With DFT-r2SCAN, we obtain for the HfMo2(311) surface in Fd-3m an electron work function of 3.94 eV.

With r²SCAN+rVV10, we obtain for the TlZr2AsTe2(0001) surface in P-3m1 an electron work function of 2.93 eV.